Calculated properties

4H-SiC [P6_3mc], P-vacancy pair (P_Si–V_C), hexagonal (h) Si site and quasicubic (k) C site, spin moment 0 μB (q = +3) and 1 μB (q = +2), metastable at q = +2 / r²SCAN + one-dimensional multiphonon theory with HSE06 coupling (remark: the pair isn't bound at some charges; the repulsion is overstated; such values missed their lab check badly, and real capture can be far faster) / σp (direct multiphonon, 300 K, q = +2): 1.6e-19 cm²
alpha-Al2O3, F-H pair (F_O–H_i), total magnetic moment 1 μB for q = +1 and 0 μB for q = 0 / HSE06 + one-dimensional multiphonon theory (remark: one charge is never the lowest (negative U); one vibration describes it poorly; such values missed their lab check badly, and real capture can be far faster) / σp (direct multiphonon, 300 K, q = 0): 8e-18 cm² / σp (direct multiphonon, 150 K, q = 0): 8.4e-18 cm² / σp (direct multiphonon, 450 K, q = 0): 9.8e-18 cm² / Cp (300 K, direct multiphonon capture, defect charge q = 0 before capture): 6.4e-11 cm³/s / activation energy of the hole capture cross section near 300 K for charge state 0: 0.01 eV